Relaxed structures from a DFT study of one triplet O2 molecule in amorphous Ga2O3

They can include metastable forms, forms that only their symmetry keeps from distorting, and reference structures, such as a clean host or a free molecule. Many lattices were held, and may come from another functional. Learned potentials proposed many of the starting structures, and made any amorphous part.

A cell of the film with one added O2 (42 Ga and 65 O atoms, net moment 2 μB), relaxed in r2SCAN+rVV10:
107
Lattice="11.1142 0.0982 0.0598 0.1027 10.4354 0.2634 0.0527 0.2653 10.5203" pbc="T T T"
Ga 11.163 5.565 0.244
O 9.419 6.291 0.346
O 10.283 9.095 0.458
O 5.595 9.762 0.922
Ga 3.789 9.935 0.902
O 0.491 1.879 1.113
O 7.49 8.081 1.143
Ga 10.52 0.422 1.199
Ga 6.729 6.314 1.29
Ga 9.3 7.801 1.318
Ga 2.582 4.766 1.367
O 5.043 6.956 1.649
O 1.102 9.769 1.725
O 0.923 5.573 1.832
O 3.144 3.073 2.024
Ga 2.034 1.643 2.106
O 3.329 0.187 2.276
O 8.39 2.88 2.253
Ga 6.524 9.106 2.52
O 9.384 10.502 2.777
O 6.316 0.46 2.914
O 3.479 5.316 2.947
O 7.47 5.872 2.925
O 10.218 7.599 2.889
O 2.25 7.813 2.951
Ga 7.981 1.311 3.054
Ga 0.753 6.742 3.312
O 10.926 3.571 3.439
Ga 7.745 4.099 3.4
Ga 3.945 7.093 3.351
Ga 1.793 9.589 3.54
Ga 4.139 3.672 3.567
O 5.051 8.615 3.62
O 1.392 1.039 3.719
O 5.98 3.509 3.694
O 7.781 8.534 3.815
O 10.441 2.647 4.082
Ga 9.624 8.998 4.096
Ga 4.716 10.448 4.051
O 4.104 1.824 4.4
Ga 7.618 6.833 4.572
O 0.399 8.879 4.61
O 7.807 1.806 4.887
O 0.667 5.693 4.873
Ga 5.921 2.195 5.09
O 8.424 4.695 5.083
O 3.134 9.817 5.088
O 3.297 6.734 5.174
Ga 2.408 1.366 5.322
O 4.021 4.285 5.404
O 9.224 7.207 5.491
O 5.842 0.341 5.638
O 1.754 3.191 5.645
O 9.461 10.065 5.622
Ga 2.34 5.072 5.673
O 6.269 6.573 5.777
Ga 10.125 5.523 5.852
Ga 3.135 8.248 6.122
Ga 5.458 4.985 6.274
O 0.762 0.829 6.434
Ga 11.215 9.708 6.403
Ga 7.886 10.594 6.433
O 6.314 3.336 6.508
Ga 8.241 3.259 6.558
Ga 0.392 2.639 6.734
O 10.072 3.782 6.687
O 3.295 0.942 7.07
O 1.569 8.439 7.066
O 4.573 8.445 7.243
Ga 9.026 7.791 7.331
O 7.437 8.914 7.251
Ga 4.872 10.24 7.297
O 8.372 1.512 7.394
O 10.479 6.409 7.522
O 2.171 5.532 7.562
Ga 6.218 7.374 7.662
O 10.209 9.111 7.939
O 5.37 5.638 8.017
Ga 0.967 6.969 7.981
O 7.958 6.638 8.278
Ga 2.051 0.909 8.437
O 1.182 2.571 8.437
O 7.927 3.863 8.509
O 5.56 0.324 8.572
O 4.323 3.474 8.839
Ga 2.91 4.633 9.007
Ga 8.024 1.942 9.23
Ga 6.101 4.295 9.181
Ga 10.016 10.274 9.345
Ga 4.84 1.802 9.411
O 0.919 10.226 9.392
Ga 8.636 5.407 9.498
O 5.828 7.915 9.503
O 0.956 7.195 9.829
O 8.176 10.45 9.822
O 9.876 1.637 9.933
O 10.248 4.504 9.853
O 3.211 1.135 10
O 6.413 2.514 10.033
Ga 0.189 2.933 9.982
Ga 6.643 9.51 9.954
O 1.607 4.322 10.34
O 3.645 5.722 10.385
O 6.979 5.294 10.544
Ga 4.353 7.386 10.468
O 3.1 8.734 10.613
Ga 1.206 8.893 10.677

A cell of the film with one added O2 (42 Ga and 65 O atoms, net moment 2 μB), relaxed in r2SCAN+rVV10:
107
Lattice="11.1142 0.0982 0.0598 0.1027 10.4354 0.2634 0.0527 0.2653 10.5203" pbc="T T T"
Ga 0.069 5.466 0.207
O 9.444 6.302 0.319
O 10.293 9.093 0.47
O 5.612 9.793 0.95
Ga 3.806 10.02 0.905
O 7.502 8.085 1.116
Ga 10.49 0.416 1.202
O 0.416 1.896 1.155
Ga 6.746 6.3 1.235
O 5.256 3.497 1.254
Ga 9.304 7.794 1.313
O 5.228 2.28 1.423
Ga 2.576 4.79 1.419
O 5.098 7.017 1.641
O 1.087 9.791 1.75
O 0.915 5.576 1.864
Ga 1.906 1.646 2.205
O 3.297 0.245 2.291
O 8.41 2.851 2.305
O 2.857 3.156 2.312
Ga 6.517 9.07 2.528
O 9.375 10.466 2.788
O 3.6 5.35 2.918
O 7.481 5.84 2.87
O 10.217 7.583 2.882
O 2.254 7.815 2.934
O 6.347 0.423 2.973
Ga 8.011 1.279 3.108
Ga 0.754 6.756 3.335
Ga 7.723 4.083 3.406
Ga 3.959 7.114 3.352
O 5.032 8.636 3.633
Ga 1.777 9.573 3.554
Ga 4.086 3.7 3.67
O 1.293 0.992 3.798
O 5.956 3.573 3.834
O 7.776 8.475 3.799
Ga 4.706 10.462 4.045
Ga 9.612 8.95 4.105
O 4.107 1.814 4.434
Ga 7.639 6.766 4.552
O 0.402 8.81 4.621
O 7.815 1.838 4.914
O 0.66 5.652 4.853
Ga 5.915 2.19 5.143
O 8.4 4.743 5.069
O 3.127 9.813 5.099
O 3.252 6.722 5.16
Ga 2.404 1.345 5.339
O 3.98 4.282 5.48
O 9.246 7.21 5.472
O 1.741 3.167 5.641
O 9.47 10.064 5.602
O 5.863 0.347 5.666
Ga 2.3 5.067 5.719
O 6.261 6.572 5.739
Ga 10.131 5.513 5.833
Ga 3.115 8.226 6.12
Ga 5.469 4.987 6.251
Ga 11.22 9.691 6.394
Ga 7.897 10.582 6.438
O 0.78 0.793 6.489
Ga 8.25 3.251 6.529
O 6.311 3.33 6.568
O 10.082 3.739 6.556
Ga 0.39 2.611 6.736
O 3.321 0.945 7.086
O 1.566 8.429 7.081
O 4.567 8.411 7.224
O 7.441 8.9 7.209
Ga 9.025 7.786 7.304
Ga 4.87 10.197 7.286
O 8.438 1.498 7.358
O 10.47 6.376 7.523
O 2.149 5.54 7.593
Ga 6.223 7.377 7.654
O 10.22 9.083 7.927
O 5.386 5.65 7.993
Ga 0.94 6.976 8.008
O 7.959 6.654 8.26
Ga 2.036 0.893 8.425
O 1.169 2.56 8.439
O 8.023 3.893 8.444
O 4.328 3.518 8.83
O 5.648 10.695 8.833
Ga 2.923 4.671 9.043
Ga 6.167 4.295 9.085
Ga 8.093 1.919 9.163
Ga 4.828 1.808 9.252
Ga 10.041 10.238 9.344
O 0.927 10.205 9.407
Ga 8.692 5.426 9.451
O 5.83 7.922 9.498
O 6.457 2.488 9.792
O 10.291 4.511 9.847
O 8.196 10.425 9.773
O 9.894 1.621 9.918
O 0.973 7.2 9.855
O 3.226 1.171 9.963
Ga 0.21 2.93 9.997
Ga 6.657 9.505 9.987
O 1.642 4.298 10.38
O 3.613 5.778 10.417
O 7.03 5.292 10.476
Ga 4.355 7.429 10.487
O 3.118 8.789 10.649
Ga 1.226 8.898 10.716

A cell of the film with one added O2 (42 Ga and 65 O atoms, net moment 2 μB), relaxed in r2SCAN+rVV10:
107
Lattice="11.1142 0.0982 0.0598 0.1027 10.4354 0.2634 0.0527 0.2653 10.5203" pbc="T T T"
Ga 1.12 8.608 0.231
Ga 10.972 5.662 0.469
O 10.296 8.953 0.51
O 6.323 4.77 0.822
O 5.511 9.742 0.847
Ga 3.705 10.045 0.901
Ga 10.513 0.615 1.15
O 0.511 2.084 1.147
O 9.349 5.966 1.212
O 7.481 8.113 1.194
Ga 2.724 4.808 1.267
Ga 6.704 6.378 1.444
Ga 9.277 7.764 1.464
O 5.082 7.257 1.738
O 1.072 9.93 1.68
O 1.034 5.503 1.837
O 8.425 2.88 2.149
O 3.219 3.135 2.079
Ga 2.026 1.792 2.175
O 3.28 0.259 2.294
O 9.301 0.163 2.476
Ga 6.416 9.131 2.487
O 6.231 0.51 2.839
Ga 7.901 1.341 2.926
O 3.612 5.415 2.865
O 2.214 7.903 2.903
O 10.304 7.715 2.99
O 7.323 5.968 3.135
Ga 7.759 4.18 3.187
Ga 0.799 6.733 3.28
Ga 3.919 7.186 3.366
Ga 4.221 3.786 3.545
Ga 1.724 9.692 3.515
O 1.31 1.16 3.724
O 6.038 3.481 3.664
O 5.04 8.688 3.758
O 7.779 8.694 3.79
Ga 9.658 9.156 4.049
Ga 4.654 10.508 4.054
O 4.088 1.846 4.438
Ga 7.478 7.082 4.611
O 0.395 9.013 4.64
O 7.794 1.707 4.8
O 8.754 4.369 4.824
O 0.653 5.673 4.827
Ga 5.907 2.199 5.056
O 3.176 6.771 5.133
O 3.036 9.876 5.093
Ga 2.333 1.418 5.317
O 4.019 4.296 5.39
O 9.148 7.141 5.455
Ga 10.069 5.499 5.622
O 5.838 0.353 5.654
O 1.642 3.23 5.665
Ga 2.328 5.08 5.714
O 6.114 6.604 5.711
O 9.388 10.011 5.666
Ga 8.314 3.004 6.137
Ga 2.982 8.278 6.092
Ga 5.482 4.95 6.323
O 0.676 0.828 6.416
O 6.455 3.378 6.431
Ga 11.146 9.68 6.453
Ga 7.81 10.488 6.467
Ga 0.326 2.624 6.781
O 9.94 3.783 6.911
O 3.227 1.031 7.06
O 1.443 8.327 7.076
O 4.402 8.555 7.23
O 7.329 8.74 7.195
O 8.329 1.479 7.329
Ga 8.896 7.656 7.302
Ga 4.772 10.328 7.261
O 10.435 6.267 7.499
Ga 5.913 7.402 7.527
O 2.141 5.476 7.588
O 7.897 6.02 7.615
O 4.912 5.799 7.856
O 10.12 8.99 7.9
Ga 0.934 6.857 8.068
Ga 2.011 0.854 8.445
O 1.098 2.456 8.427
Ga 9.261 4.923 8.42
O 5.56 0.327 8.508
Ga 3.449 4.933 8.895
O 8.028 3.672 8.988
O 4.775 3.573 9.083
Ga 8.139 1.772 9.245
O 0.935 10.073 9.325
O 5.87 7.891 9.43
Ga 10.066 10.085 9.39
Ga 4.929 1.786 9.45
O 8.722 7.597 9.508
O 8.205 10.296 9.674
O 10.548 4.633 9.762
O 8.157 6.487 9.793
O 3.222 1.201 9.933
O 9.938 1.468 9.948
Ga 6.466 3.971 9.948
O 0.801 7.159 9.903
Ga 6.622 9.509 9.906
Ga 0.627 3.164 10.021
O 2.128 4.211 10.207
O 6.556 2.104 10.306
O 3.67 6.006 10.398
Ga 4.431 7.595 10.551
O 3.057 8.822 10.626

A cell of the film with one added O2 (42 Ga and 65 O atoms, net moment 2 μB), relaxed in r2SCAN+rVV10:
107
Lattice="11.1142 0.0982 0.0598 0.1027 10.4354 0.2634 0.0527 0.2653 10.5203" pbc="T T T"
Ga 1.155 8.615 0.241
Ga 7.255 3.448 0.379
Ga 11.019 5.689 0.468
O 10.285 8.867 0.495
O 6.18 4.798 0.759
Ga 3.804 10.167 0.831
O 5.575 9.774 0.882
Ga 10.505 0.583 1.115
O 0.477 2.086 1.143
O 9.344 5.863 1.119
O 7.467 8.047 1.25
Ga 2.771 4.819 1.3
Ga 9.253 7.656 1.421
Ga 6.611 6.352 1.505
O 5.03 7.293 1.722
O 1.026 9.917 1.681
O 1.056 5.491 1.843
O 8.15 2.956 1.992
O 3.258 0.312 2.229
Ga 1.99 1.823 2.187
O 3.17 3.171 2.213
O 9.269 0.186 2.446
Ga 6.415 9.107 2.503
O 6.207 0.514 2.836
Ga 7.867 1.311 2.886
O 3.658 5.446 2.881
O 2.177 7.908 2.868
O 10.244 7.656 2.981
O 7.293 5.97 3.188
Ga 0.779 6.733 3.277
Ga 7.703 4.191 3.352
Ga 3.882 7.221 3.368
Ga 1.668 9.691 3.489
O 6 3.46 3.644
Ga 4.194 3.832 3.642
O 1.265 1.156 3.708
O 5.019 8.712 3.764
O 7.73 8.692 3.851
Ga 9.607 9.118 4.034
Ga 4.587 10.535 3.975
O 4.109 1.81 4.496
O 7.853 1.862 4.649
O 0.339 8.987 4.612
Ga 7.404 7.085 4.694
O 8.893 4.339 4.77
O 0.671 5.68 4.823
O 2.975 9.876 5.005
Ga 5.949 2.187 5.05
O 3.145 6.805 5.13
Ga 2.294 1.397 5.303
O 4.038 4.326 5.452
O 9.109 7.121 5.487
Ga 10.107 5.532 5.636
O 9.359 10.062 5.618
O 5.968 0.39 5.701
O 1.648 3.233 5.652
Ga 2.341 5.094 5.745
O 6.12 6.492 5.824
Ga 8.391 2.988 6.081
Ga 2.947 8.328 6.064
O 0.617 0.837 6.356
O 6.559 3.369 6.4
Ga 11.107 9.686 6.427
Ga 5.423 4.805 6.632
Ga 7.841 10.385 6.562
Ga 0.357 2.618 6.786
O 9.959 3.765 6.924
O 3.155 0.943 7.007
O 1.422 8.364 7.064
O 4.397 8.662 7.137
O 7.338 8.65 7.197
Ga 4.806 10.421 7.243
O 8.359 1.478 7.28
Ga 8.9 7.555 7.36
O 10.476 6.274 7.489
Ga 5.806 7.465 7.488
O 2.112 5.483 7.6
O 8.002 5.832 7.668
O 4.833 5.94 7.94
O 10.073 8.992 7.866
Ga 0.961 6.883 8.067
O 4.447 3.485 8.275
O 1.087 2.409 8.438
O 5.564 0.46 8.495
Ga 2.06 0.845 8.485
Ga 9.382 4.833 8.467
Ga 3.439 4.916 8.892
Ga 8.14 1.718 9.158
Ga 4.949 2.078 9.245
O 0.949 10.067 9.329
O 8.337 3.594 9.359
O 5.782 8.012 9.386
Ga 10.077 10.025 9.395
O 8.629 7.551 9.486
O 8.181 10.261 9.589
O 10.781 4.685 9.7
O 7.892 6.532 9.712
O 3.308 1.308 9.882
O 9.917 1.37 9.945
O 0.852 7.182 9.905
Ga 6.557 9.595 9.877
Ga 0.758 3.166 10.035
O 6.519 2.143 10.257
O 2.317 4.069 10.278
O 3.569 6.062 10.384
Ga 4.393 7.621 10.522
O 3.091 8.928 10.619

A cell of the film with one added O2 (42 Ga and 65 O atoms, net moment 2 μB), relaxed in r2SCAN+rVV10:
107
Lattice="10.7767 0.0736 0.2596 0.0737 10.7479 0.222 0.2595 0.2242 10.6648" pbc="T T T"
Ga 5.149 0.139 0.186
Ga 2.935 7.829 0.251
O 7.634 2.395 0.357
Ga 7.183 7.004 0.451
O 5.487 6.403 0.825
O 1.908 2.96 0.852
O 10.19 9.243 0.863
Ga 8.303 9.887 1.328
Ga 10.014 5.478 1.369
O 1.67 10.679 1.487
O 5.201 3.575 1.606
O 6.488 10.31 1.681
Ga 8.709 2.362 1.829
O 4.265 0.654 1.942
O 9.98 3.719 1.861
O 2.215 7.992 1.927
O 7.849 8.06 1.863
Ga 0.387 8.384 1.918
O 8.971 0.543 2.136
Ga 5.259 5.289 2.268
O 1.983 0.138 2.413
Ga 0.904 3.1 2.358
O 10.447 6.793 2.556
Ga 4.338 2.328 2.707
O 5.075 8.203 3.038
Ga 5.205 10.069 3.116
O 3.79 5.682 3.245
O 0.272 1.678 3.375
O 7.85 2.971 3.361
O 0.933 4.612 3.433
O 6.714 5.751 3.371
Ga 6.847 7.631 3.374
Ga 3.287 7.522 3.482
O 2.765 2.816 3.583
O 10.745 9.382 3.699
Ga 9.852 0.296 3.779
Ga 2.594 4.6 4.245
O 5.393 2.234 4.27
Ga 7.871 4.565 4.287
Ga 10.862 6.237 4.329
O 2.752 9.116 4.318
O 1.863 6.67 4.584
O 8.271 0.477 4.785
O 9.123 5.761 4.758
O 7.665 8.373 4.825
Ga 1.462 1.597 4.882
Ga 7.219 2.023 4.951
Ga 0.953 8.953 5.04
O 5.312 10.201 4.958
O 2.906 0.615 5.454
O 0.31 10.756 5.492
Ga 4.607 1.243 5.648
O 10.478 7.625 5.747
O 0.848 3.023 5.81
O 7.675 3.602 5.859
Ga 8.706 7.241 5.922
O 4.224 7.461 5.924
O 2.991 4.818 6.027
Ga 3.676 9.381 5.973
Ga 7.135 9.955 5.954
O 6.385 0.954 6.416
Ga 2.576 6.67 6.364
O 1.895 8.618 6.678
O 5.646 5.014 6.916
Ga 9.971 0.237 7.002
Ga 5.749 6.918 6.984
O 7.654 6.401 7.145
O 6.318 8.727 7.067
O 4.376 2.268 7.24
O 8.638 9.804 7.21
Ga 4.115 4.063 7.255
Ga 10.789 3.388 7.609
Ga 7.401 4.467 7.591
O 4.139 10.009 7.734
O 9.776 1.817 7.877
O 1.646 6.4 7.94
Ga 5.838 1.563 8.205
O 9.381 4.547 8.167
Ga 0.908 8.146 8.235
O 7.282 2.704 8.499
O 10.819 9.987 8.624
O 1.267 3.643 8.686
O 4.915 7.324 8.68
O 9.896 7.643 8.765
Ga 5.671 9.066 8.775
Ga 8.761 9.156 8.935
O 3.768 4.567 8.971
Ga 3.038 10.224 9.14
Ga 9.738 5.908 9.33
O 6.265 10.739 9.332
O 1.823 0.763 9.424
Ga 2.095 5.286 9.408
Ga 8.724 1.883 9.477
O 6.505 4.924 9.559
O 7.301 8.342 9.701
O 1.987 8.746 9.66
Ga 4.908 5.868 9.807
O 5.111 2.038 10.056
Ga 1.391 2.46 10.076
O 8.797 10.713 10.141
O 0.469 5.752 10.216
Ga 10.932 10.796 10.315
O 10.408 1.854 10.538
Ga 6.28 3.386 10.533
O 4.3 9.586 10.516
O 3.241 6.265 10.669
O 8.744 5.943 10.958

A cell of the film with one added O2 (42 Ga and 65 O atoms, net moment 2 μB), relaxed in r2SCAN+rVV10:
107
Lattice="10.7767 0.0736 0.2596 0.0737 10.7479 0.222 0.2595 0.2242 10.6648" pbc="T T T"
Ga 5.119 0.221 0.268
Ga 3.097 7.769 0.335
O 8.531 5.808 0.374
Ga 7.21 7.064 0.544
O 5.483 6.436 0.817
O 10.188 9.347 0.974
O 2.24 2.789 1.233
Ga 8.272 9.986 1.276
Ga 9.087 2.413 1.464
O 5.067 3.594 1.533
O 6.524 0.102 1.566
Ga 10.004 5.558 1.554
O 3.917 0.466 1.819
O 10.314 3.725 1.841
O 7.683 8.245 1.936
O 2.413 8.344 1.931
Ga 0.552 8.494 1.866
O 0.365 6.702 2.123
O 8.96 0.662 2.181
Ga 5.065 5.3 2.217
Ga 3.914 2.284 2.32
Ga 0.979 3.057 2.608
O 7.843 2.912 2.963
O 4.913 8.225 2.984
Ga 7.031 1.188 3.135
O 3.592 5.669 3.231
O 6.476 5.735 3.32
O 9.143 5.682 3.333
O 0.485 1.45 3.396
Ga 6.644 7.647 3.388
Ga 4.32 9.985 3.382
Ga 3.177 7.515 3.485
O 5.355 1.857 3.734
O 10.745 9.305 3.724
Ga 9.854 0.218 3.822
O 2.818 2.775 3.768
O 0.894 4.489 3.821
Ga 7.839 4.513 3.883
Ga 10.812 6.195 4.146
O 2.792 9.256 4.308
Ga 2.638 4.512 4.38
O 1.746 6.94 4.619
O 8.058 10.811 4.57
Ga 1.47 1.439 5.04
O 5.229 10.086 5.018
O 7.288 7.955 5.053
Ga 0.8 8.742 5.053
O 9.459 2.729 5.256
Ga 4.807 1.296 5.447
O 3.032 0.628 5.526
O 10.183 7.255 5.569
O 8.085 4.874 5.697
Ga 8.459 6.703 5.795
O 10.974 10.751 5.823
O 8.511 2.205 5.851
O 4.155 7.603 6.035
Ga 7.08 9.966 5.961
O 1.086 2.837 6.124
O 3.039 4.969 6.075
Ga 3.581 9.507 6.113
Ga 2.522 6.757 6.414
O 6.307 0.816 6.467
O 1.739 8.606 6.673
O 5.756 5.197 6.914
O 4.497 2.438 7.008
Ga 5.678 7.08 7.026
O 8.73 9.747 7.138
Ga 4.226 4.195 7.244
O 6.432 8.802 7.314
Ga 10.138 10.85 7.467
O 7.784 6.652 7.559
Ga 7.467 4.637 7.696
Ga 10.942 3.313 7.864
O 4.032 9.991 7.908
O 1.649 6.422 8.011
Ga 5.777 1.576 8.118
O 9.902 1.752 8.083
O 7.244 2.772 8.247
O 9.491 4.522 8.262
Ga 8.262 8.375 8.292
Ga 0.908 8.171 8.394
O 0.479 10.065 8.482
O 4.887 7.384 8.744
O 9.929 7.656 8.832
O 1.436 3.571 8.946
O 3.833 4.653 8.95
Ga 5.585 9.175 8.979
Ga 8.503 1.861 9.316
Ga 2.914 10.177 9.306
Ga 9.833 5.902 9.433
O 6.28 10.869 9.43
Ga 2.135 5.331 9.483
O 6.571 4.953 9.554
Ga 4.971 5.904 9.814
O 7.271 8.451 9.837
O 2.052 8.597 9.81
O 1.946 0.66 10.008
O 5.097 2.134 10.07
O 8.886 10.903 10.206
O 0.503 5.729 10.309
Ga 1.619 2.44 10.389
Ga 10.85 10.917 10.417
Ga 6.289 3.446 10.576
O 4.414 9.539 10.555
O 10.605 1.966 10.799
O 8.018 2.818 10.842
O 3.309 6.19 10.798

A cell of the film with one added O2 (42 Ga and 65 O atoms, net moment 2 μB), relaxed in r2SCAN+rVV10:
107
Lattice="10.7767 0.0736 0.2596 0.0737 10.7479 0.222 0.2595 0.2242 10.6648" pbc="T T T"
Ga 5.089 0.092 0.215
O 7.719 2.361 0.341
Ga 7.215 6.948 0.466
O 2.011 2.948 0.731
O 5.569 6.26 0.912
O 10.195 9.174 0.861
Ga 9.959 5.282 1.272
Ga 8.245 9.82 1.367
O 5.284 3.611 1.739
O 6.423 10.304 1.728
Ga 8.866 2.146 1.758
O 10.139 3.507 1.759
O 2.175 8.044 1.882
O 7.835 8.006 1.902
Ga 0.326 8.302 1.935
O 4.114 0.646 1.955
O 9.041 0.335 2.197
Ga 1.07 2.967 2.279
O 8.008 4.912 2.347
O 10.49 6.632 2.405
Ga 5.349 5.324 2.492
Ga 4.45 2.287 2.751
O 5.045 8.215 2.989
Ga 5.017 10.058 3.125
O 0.525 1.45 3.21
O 7.766 2.4 3.219
O 3.711 5.701 3.233
O 8.407 4.346 3.425
O 1.024 4.497 3.397
Ga 3.252 7.547 3.427
O 2.832 2.764 3.54
Ga 6.824 7.8 3.459
Ga 9.966 0.22 3.819
O 10.735 9.208 3.788
Ga 0.142 6.004 3.87
O 6.455 6.02 3.923
Ga 2.671 4.482 4.229
O 2.877 9.196 4.244
O 5.417 2.388 4.366
O 1.659 6.869 4.579
O 7.766 8.697 4.768
Ga 1.507 1.533 4.859
O 5.345 10.264 4.938
Ga 7.358 2.125 4.992
O 9.341 6.256 4.953
O 8.628 0.635 5.125
Ga 1.103 8.95 5.051
Ga 7.729 5.333 5.169
O 2.984 0.641 5.469
O 0.445 10.741 5.511
Ga 4.653 1.314 5.664
O 0.812 2.987 5.717
O 4.24 7.407 5.829
O 7.818 3.677 5.936
O 3.028 4.845 5.98
Ga 3.785 9.405 5.967
Ga 7.055 10.03 5.995
Ga 8.879 7.787 6.06
Ga 2.562 6.697 6.33
O 6.434 1.016 6.406
O 10.594 8.177 6.425
O 7.605 6.52 6.697
O 2.143 8.652 6.685
Ga 9.807 0.227 6.812
O 5.744 4.979 6.938
Ga 5.716 6.93 6.925
O 6.192 8.76 7.039
Ga 4.153 4.086 7.229
O 8.526 9.667 7.241
O 4.394 2.29 7.283
Ga 10.744 3.32 7.533
O 4.195 10.102 7.74
O 9.743 1.767 7.844
Ga 7.359 4.297 7.801
O 1.534 6.376 7.839
Ga 0.747 8.193 7.958
O 9.322 4.554 8.099
Ga 5.782 1.528 8.286
O 7.296 2.566 8.508
O 1.249 3.561 8.594
O 10.726 10.037 8.562
O 4.956 7.25 8.661
Ga 5.636 9.034 8.812
O 3.758 4.6 8.918
O 9.835 7.652 8.882
Ga 8.743 9.16 9.018
Ga 2.99 10.164 9.059
Ga 9.805 5.889 9.249
Ga 2.078 5.278 9.313
O 6.247 10.709 9.372
Ga 8.743 1.776 9.472
O 1.901 8.708 9.511
O 1.881 0.659 9.628
O 6.48 4.814 9.572
O 7.254 8.3 9.725
Ga 4.906 5.842 9.86
Ga 1.38 2.425 10.033
O 5.153 2.038 10.147
O 0.473 5.605 10.157
O 8.746 10.655 10.206
Ga 10.986 10.681 10.302
O 10.42 1.742 10.537
O 4.265 9.513 10.464
O 3.218 6.271 10.625
Ga 6.331 3.353 10.707
O 8.76 5.911 10.806
Ga 3.055 8.052 10.832

A cell of the film with one added O2 (42 Ga and 65 O atoms, net moment 2 μB), relaxed in r2SCAN+rVV10:
107
Lattice="10.7767 0.0736 0.2596 0.0737 10.7479 0.222 0.2595 0.2242 10.6648" pbc="T T T"
Ga 5.045 0.133 0.128
O 7.669 2.478 0.309
Ga 7.163 7.018 0.47
O 2.006 2.968 0.799
O 5.467 6.373 0.798
O 10.18 9.342 0.934
Ga 9.994 5.399 1.234
Ga 8.249 9.97 1.326
O 5.176 3.607 1.576
O 6.422 10.421 1.664
Ga 8.687 2.419 1.82
O 4.053 0.583 1.858
O 10.051 3.687 1.884
O 2.176 8.05 1.863
O 7.815 8.132 1.853
Ga 0.35 8.381 1.916
O 8.953 0.609 2.136
Ga 1.011 2.998 2.295
Ga 5.221 5.322 2.275
O 10.45 6.726 2.408
Ga 4.321 2.269 2.563
O 5.053 8.227 2.977
Ga 5.1 10.096 3.075
O 0.513 1.45 3.199
O 7.755 3.126 3.273
O 1.101 4.566 3.34
O 3.738 5.743 3.265
O 6.693 5.849 3.359
Ga 3.243 7.594 3.425
Ga 6.83 7.733 3.39
O 2.823 2.755 3.543
Ga 9.865 0.252 3.753
O 10.63 9.251 3.751
O 5.37 2.18 4.143
Ga 10.901 6.083 4.092
Ga 2.707 4.477 4.228
O 2.738 9.192 4.226
Ga 7.852 4.714 4.282
O 9.909 3.454 4.583
O 1.568 6.91 4.573
O 8.222 0.509 4.692
Ga 1.516 1.485 4.827
Ga 7.17 2.079 4.835
O 9.205 5.926 4.773
O 7.689 8.408 4.855
O 5.325 10.196 4.912
Ga 0.934 8.889 5.041
O 2.957 0.573 5.447
O 9.629 2.647 5.471
O 0.281 10.773 5.45
Ga 4.616 1.28 5.603
O 7.461 3.712 5.775
O 4.211 7.492 5.824
O 1.186 2.911 5.918
Ga 3.681 9.418 5.905
Ga 7.123 10.015 5.941
O 2.979 4.924 5.958
Ga 8.773 7.349 6.006
Ga 2.538 6.748 6.321
O 6.369 1.018 6.356
O 10.387 8.062 6.392
O 1.991 8.658 6.645
O 5.606 5.095 6.872
Ga 5.731 6.978 6.94
Ga 10.005 0.251 7.015
O 7.655 6.428 7.132
O 6.321 8.772 7.083
O 4.39 2.337 7.178
Ga 4.093 4.123 7.199
O 8.538 10.028 7.31
Ga 10.898 3.386 7.594
Ga 7.347 4.51 7.567
O 4.11 10.053 7.705
O 1.497 6.392 7.821
O 9.849 1.858 7.883
Ga 0.699 8.167 8.018
O 9.435 4.587 8.052
Ga 5.839 1.598 8.172
O 7.309 2.726 8.439
O 4.833 7.333 8.608
O 10.996 10.111 8.57
O 1.348 3.607 8.674
Ga 5.537 9.099 8.769
O 3.741 4.632 8.9
O 9.763 7.789 9.005
Ga 8.53 9.229 8.952
Ga 2.891 10.145 9.027
Ga 9.66 5.968 9.237
Ga 2.059 5.334 9.313
O 6.237 10.764 9.299
Ga 8.764 1.941 9.442
O 6.471 4.935 9.485
O 1.904 8.644 9.534
O 1.905 0.652 9.733
O 7.14 8.368 9.749
Ga 4.877 5.902 9.766
O 5.117 2.076 10.031
Ga 1.45 2.43 10.065
O 0.405 5.696 10.091
O 8.799 10.747 10.132
Ga 10.928 10.796 10.317
O 4.257 9.54 10.417
O 10.437 1.877 10.506
Ga 6.284 3.42 10.508
O 3.191 6.259 10.636
Ga 3.098 8.052 10.825
O 8.682 5.913 10.917
